Q: What does r2SCAN+rVV10 give for the etch step (*Ge)GeH3 + *Ge-H → *Ge + *Ge + GeH4(g) (GeH4 leaving, with a neighbour's H; once the site has reacted with 2 H2) on (2×1) Si0.5Ge0.5(100) with one hydrogen atom chemisorbed on each atom of the surface dimers (in-plane cell area of 1.22 nm²) (remark: its k-points omit Γ, so the gap may be too wide; one random arrangement of the alloy)?
A: The position of the slab's highest filled level prior to reaction, with the vacuum level set to zero is -5.10 eV and the lowest unoccupied orbital energy of the initial slab on the absolute vacuum scale is -3.30 eV.

Q: What does r2SCAN+rVV10 give for the etch step (*NH)2(*O)SiF + HF(g) → (*NH)2SiF2 + *OH (HF breaking the Si-O back bond, with a neighbouring group of the surface as the proton's relay) on a-Si2N2O with coverages of 1.7 nm⁻² for NH2, 3.4 nm⁻² for OH and 3.4 nm⁻² for NH (reactant geometry at the Si center: r(Si-F) = 1.59 Å, r(Si-O) = 1.64 Å, r(Si-N) = 1.69, 1.71 Å, the 1.64 Å bond dissociates, in-plane cell area 1.18 nm²) (remark: one patch of a glass that a learned potential made; one site of one small amorphous model; the surface is metastable, as it has a lower form)?
A: The position of the slab's highest filled level prior to reaction, with the vacuum level set to zero is -5.53 eV and the lowest unoccupied orbital energy of the initial slab on the absolute vacuum scale is -1.09 eV.

Task: estimate the r2SCAN+rVV10 result for the etch step (*Si)SiH3 → *SiH + SiH2(g) (SiH2 leaving; once the site has reacted with 2 H2) on Si(110) with a monolayer of H (one on each outermost Si atom) (in-plane cell area of 1.25 nm²) (remark: its k-points omit Γ, so the gap may be too wide).
Answer: position of the slab's highest filled level prior to reaction, with the vacuum level set to zero -5.33 eV and lowest unoccupied orbital energy of the initial slab on the absolute vacuum scale -3.22 eV

Q: What does r2SCAN+rVV10 give for the reaction Be (adatom) + Al (top layer) → Be (top layer) + Al (adatom) (incorporation of an adatom) on clean AlAs(110) (1.36 nm² cell) (remark: its k-points omit Γ, so the gap may be too wide)?
A: The highest occupied level of the slab (with Be as an adatom, relative to vacuum) is -5.24 eV, the lowest unoccupied level of the slab (with Be as an adatom, relative to vacuum) is -3.87 eV, the highest occupied level of the slab (with Be in the top layer, and the Al atom that it displaced as an adatom nearby, relative to vacuum) is -5.35 eV and the lowest unoccupied level of the slab (with Be in the top layer, and the Al atom that it displaced as an adatom nearby, relative to vacuum) is -3.77 eV.